Calculated properties

Formula & Case & Theory & Remark & Result \\
\hline
Ag_6 cluster on hydroxylated α-Al2O3(0001) with 15.3 bridging OH groups per nm² & lowest-energy structure found, unreacted with the surface & HSE06+D3(BJ)//r²SCAN+rVV10 & the same calculation in r2SCAN+rVV10 missed its lab check; the flat form isn't level & cluster binding energy per atom vs. separated adatoms on the surface (positive = bound) 1.18 eV; average binding energy per atom of the supported cluster, free-atom reference (positive = bound) 1.72 eV; binding energy relative to separate adsorbed clusters of 4 and 2 atoms (positive if bound) 1.59 eV \\
W_3 cluster on Si(100)-(2×1) with H on both dimer atoms, one apiece & energetically lowest form found, including reactive binding to the surface & r²SCAN+rVV10 & this method missed its lab check; an atom lies within the surface; includes the cost of raising sunken adatoms to the surface; it reacts with the surface, and a lower structure may well be missing & cluster binding energy per atom vs. separated adatoms on the surface (positive = bound) 1.77 eV \\
6-atom ruthenium nucleus on clean TiN(111) (Ti-terminated) & lowest-energy structure found, unreacted with the surface & DFT-PBEsol & the same calculation in r2SCAN+rVV10 missed its lab check; includes a change of the slab's own moment; a much lower form may have been missed; a larger cell may hold a lower, longer shape; the program warned about an electronic state; the slab's magnetism may be an artefact & cluster binding energy per atom vs. separated adatoms on the surface (positive = bound) 0.01 eV; E_(N−1) + E1 − EN (adsorbed clusters and isolated adatom) 0.23 eV \\
6-atom Pd cluster supported on α-cristobalite SiO2(101) with a single-silanol density of 4.9 nm⁻² & lowest-energy structure found, unreacted with the surface & HSE06+D3(BJ)//r²SCAN+rVV10 & the same calculation in r2SCAN+rVV10 missed its lab check; may include a change of the surface itself & cluster binding energy per atom vs. separated adatoms on the surface (positive = bound) 0.88 eV; average binding energy per atom of the supported cluster, free-atom reference (positive = bound) 1.85 eV; binding energy relative to separate adsorbed clusters of 4 and 2 atoms (positive if bound) 1.85 eV \\
4-atom copper nucleus on clean θ-TaN(0001) (Ta-terminated) & lowest-energy structure found, unreacted with the surface & DFT-PBEsol & the same calculation in r2SCAN+rVV10 missed its lab check & cluster binding energy per atom vs. separated adatoms on the surface (positive = bound) 0.20 eV; E_(N−1) + E1 − EN (adsorbed clusters and isolated adatom) 0.31 eV; E/atom above the bulk metal -0.21 eV; average binding energy per atom of the supported cluster, free-atom reference (positive = bound) 4.29 eV; binding energy relative to separate adsorbed clusters of 2 and 2 atoms (positive if bound) 0.51 eV \\